First-principles data

According to RPBE, a Si dangling bond (backed by two N and one O) near the interface of Si2N2O on Si(001) (3.4 Å into the amorphous Si2N2O from interface 2, total charge 0, reaction: Si-F + H2O → Si-OH + HF) (remark: one path at one site in one model; the end differs between HSE06 and r2SCAN; no saddle lies above both ends; not checked against measurements) has a reverse barrier of 0.00 eV.
At the rev-vdW-DF2 level, the reaction cyclo[C(CH2)CHCHCHCH]* → cyclo[C(CH)CHCHCHCH]* + H* on Ru(0001) shows a C-H distance in the transition state (breaking bond) of 1.62 Å, a magnitude of the transition state's imaginary frequency (rigid slab) of 819 cm-1, a net Bader charge on the adsorbate in the transition state of -0.62 e and a zero-point correction to the forward barrier of -0.17 eV.
According to rev-vdW-DF2, CH3N(CH)CH3 adsorbed on Ir(111) has a shortest bond from adsorbate C to surface Ir of 2.08 Å, a shortest bond from adsorbate N to surface Ir of 2.17 Å and a C-N bond length within the adsorbate of 1.49 Å.
According to rev-vdW-DF2, the elementary step SiH₃I* + * → SiH₃* + I* on NiSi₂(111) with Si termination (remark: not checked against measurements) has a reaction energy (each species adsorbed separately) of -1.00 eV.
According to DFT (r2SCAN), interstitial hydrogen at the Σ = 5 (310)[001] symmetrical tilt grain boundary in fluorite-type CoSi₂ (one solute atom per 0.89 nm²) (remark: not checked against measurements; the host has moments that may be an artifact; the fracture surfaces are metastable) has a Rice-Wang change in the work of separation per solute atom (negative if embrittling) (solute left where the cleavage finds it) of -0.61 eV, a change in the work of separation per area (solute left where the cleavage finds it) of -0.11 J/m² and a free-surface segregation energy from an interstitial site in bulk CoSi2 (negative if bound) (solute left where the cleavage finds it) of -1.45 eV.
At the r2SCAN on r2SCAN+rVV10 geometries level, the adsorbed product of the step O-H* + SiMe3(NMe2) → O-SiMe3* + HNMe2 on AlN(101̄0) with one OH on each surface Al atom and one H on each surface N atom (coverage 1.08 per nm²) (remark: the surface is metastable, as it has a lower form; the product may have lower forms) shows a shift of the vacuum level by the adsorbate (relative to the adsorbate-free surface) of -0.11 eV.
At the ωB97M-V//PBE0-D3(BJ) level, the gas-phase reaction Hf(NMe2)3(OiPr) → Hf(NMe2)3(OH) + propene (remark: not checked against measurements) shows a reaction enthalpy at 298 K of 69.0 kJ/mol, a Gibbs energy of reaction at 298 K and 1 bar of 13 kJ/mol, a Gibbs energy of reaction at 500 K and 1 bar of -29 kJ/mol and a Gibbs energy of reaction at 700 K and 1 bar of -70 kJ/mol.
At the r2SCAN+rVV10 level, the 6-cation-layer CeO₂(100) slab (fluorite, Fm-3m) in vacuum (with 1 H2O taken up on each face per 29 Å² cell) (remark: not checked against measurements) shows a mean bond length of O bound to 2 cations (at the surface) of 2.11 Å, a mean Bader charge of O bound to 2 cations (at the surface) of -1.05 e, a mean bond length of O bound to 4 cations (at the surface) of 2.41 Å, a mean Bader charge of O bound to 4 cations (at the surface) of -1.21 e, a mean bond length of OH bound to 2 cations (at the surface) of 2.39 Å and a mean Bader charge of OH bound to 2 cations (at the surface) of -0.65 e.
At the B2GP-PLYP-D3(BJ)//ωB97X-D3(BJ) level, the gas-phase dissociative electron attachment e⁻ + GeMe3(NHtBu) → GeMe3 + NHtBu⁻ (remark: not checked against measurements) shows a thermochemical threshold energy at 0 K of 2.84 eV.
At the HSE06 on r2SCAN+rVV10 geometries level, orthorhombic Pca2₁ ZrO₂ ((111) film at +2% biaxial strain) (remark: not checked against measurements) shows a computed band gap of 5.50 eV.
At the DFT (r2SCAN) level, an O atom (bonded to 1 In, 1 Ga and 1 Zn; 3.82 Å from the defect) at interstitial H (charge +1; as a hydroxyl; nearest metals Zn at 2.3 Å, Ga at 2.5 Å, In at 2.7 Å, Zn at 2.8 Å and Ga at 3.0 Å) in amorphous multicomponent oxide with In, Ga and Zn cations in a mole ratio of 1:2:1 (remark: such values missed their lab check; a learned potential made the glass; includes a lasting rearrangement of the glass) shows a quadrupole coupling C_Q of ¹⁷O of 5.07 MHz and a field-gradient asymmetry η of 0.52.
According to DFT (r2SCAN), Oᵢ-C_Si in alpha-quartz SiO₂ (charge +1, C1 symmetry, atom: the defect's C, with 3 O as neighbours) has a single-atom (Einstein) wavenumber (stiffest axis, with all other atoms held) of 1308 cm-1, a single-atom (Einstein) wavenumber (middle axis, with all other atoms held) of 1274 cm-1 and a single-atom (Einstein) wavenumber (softest axis, with all other atoms held) of 663 cm-1.
According to r2SCAN+rVV10, a Sb_W center in tungstenite (WS₂) (space group P6₃/mmc) has a distance from the Sb atom to its nearest neighbour, S (charge 0) of 2.49 Å, a displacement of the Sb atom from the lattice site (charge 0) of 0.14 Å, a distance from the Sb atom to its nearest neighbour, S (charge -1) of 2.49 Å, a displacement of the Sb atom from the lattice site (charge -1) of 0.12 Å, a distance from the Sb atom to its nearest neighbour, S (charge -2) of 2.55 Å and a displacement of the Sb atom from the lattice site (charge -2) of 0.05 Å.
At the transition-state theory on rev-vdW-DF2//r2SCAN+rVV10 level, the reaction SiH2CH3* → SiH* + CH4(g) (elimination from an adsorbed fragment; the group's CH3 leaves with one of its own H atoms) at two bonded surface atoms (Si-SiH2CH3 and Si-H) on otherwise hydrogen-covered silicon (110) surface (1.25 nm² cell) (remark: not checked against measurements) shows a log10 of the rate constant of crossing the barrier in s⁻¹ (from the start of the path, 400 °C) of -5.4, a log10 of the rate constant of crossing the barrier in s⁻¹ (from the start of the path, 600 °C) of -1.0, a log10 of the rate constant of crossing the barrier in s⁻¹ (from the start of the path, 800 °C) of 1.7 and a log10 of the rate constant of crossing the barrier in s⁻¹ (from the start of the path, 1000 °C) of 3.6.
At the rev-vdW-DF2 with HSE06 band edges level, a substitutional Gd impurity at the Ge site in cristobalite-like germanium diselenide (space group I4̄2d) (μ_i = μ_i(pure element) for every species) (remark: not converged with the cell's size; the guest's 4f shell is frozen; not checked against measurements) shows a formation energy with Fermi level in mid gap of -2.31 eV and a most stable charge with Fermi level in mid gap of -1 e.
At the ωB97X-D3(BJ) level, gaseous IrO2F⁺ (doublet, cation of: fluorodioxoiridium) shows a Hirshfeld charge on the Ir atom of 1.02 e, a least positive Hirshfeld charge on one O atom of 0.00 e, a most positive Hirshfeld charge on one O atom of 0.02 e, a Hirshfeld charge on the F atom of -0.04 e, a Hirshfeld spin population on the Ir atom of 0.47 and a lowest Hirshfeld spin population on one O atom of -0.01.